Calculated properties

Ba3In2Sb4 (Pnnm) | r²SCAN+rVV10 | electron effective mass m_n* (density of states) 0.11 m_0 | conduction band effective density of states N_c at room temperature 9.2e+17 cm^-3 | energy difference between the first and second conduction bands 0.12 eV | effective mass of a hole (m*_h) 0.33 m_0 | DOS effective mass m*_DOS (holes) 0.56 m_0 | hole effective density of states (Nv) at room temperature 1.1e+19 cm^-3
Au8ZnGa2 (P-1) | r2SCAN meta-GGA | average atomic basin volume of gold from Bader analysis 19.4 Å^3 | average atomic basin volume of zinc from Bader analysis 11.9 Å^3 | average atomic basin volume of gallium from Bader analysis 11.9 Å^3
PuP2IO8 (C2/m, monoclinic) | r²SCAN+U | E_hull 66 meV atom⁻¹ | density ρ 4.03 g/cm3
Au4SiSb (P-1, triclinic) | r2SCAN meta-GGA | number of 5p electrons per antimony atom in filled states 3.4 | E_F-referenced center of mass of the occupied Sb 5p partial DOS -3.24 eV
Sr3Cu4Al4 (I-43m) | r2SCAN meta-GGA | absorption cross section per unit volume of a small sphere in water from 400 to 700 nm 21 μm²/μm³ | absorption cross section per unit volume of a small sphere in water from 700 to 1350 nm 5.2 μm²/μm³
Ba2Cd2As2O (P63/mmc, hexagonal) | r²SCAN+rVV10 shifted to the HSE06 gap | computed absorption onset relative to the band gap 0.04 eV | threshold energy for direct absorption of 10 per micrometer 2.22 eV | absorption coefficient at 589 nm from direct transitions 8.5 per μm | ideal solar conversion efficiency of a 0.5 micron thick PV cell without phonon-assisted absorption 29.8 %
YBiRu2O7 (Imma, orthorhombic) | r2SCAN meta-GGA | Curie-Weiss temperature θ_CW -469 K
LiCuO2 (C2/m, monoclinic) | HSE06 hybrid DFT | computed electronic band gap 2.32 eV
TiNiIrPt (Pmmm, orthorhombic) | r2SCAN meta-GGA | Ni quadrupolar coupling constant C_Q (absolute value) 7.14 MHz | Ni NQR frequency ν_NQR (highest line) 3.58 MHz
Na2SrGdF8 (I-4m2, tetragonal) | r2SCAN meta-GGA | shortest Gd–F bond length 2.29 Å | shortest Na–F bond length 2.43 Å | shortest Sr–F bond length 2.46 Å
Cs3BaPb2F9 (P-3m1, trigonal) | r2SCAN meta-GGA | heat of formation -2.98 eV/atom
Y3AgGa3Ge2 (P-62m, hexagonal) | r2SCAN meta-GGA | reflectance at a wavelength of 450 nm 57 % | reflectance at a wavelength of 550 nm 54 % | reflectance at a wavelength of 633 nm 52 % | reflectance at a wavelength of 650 nm 51 %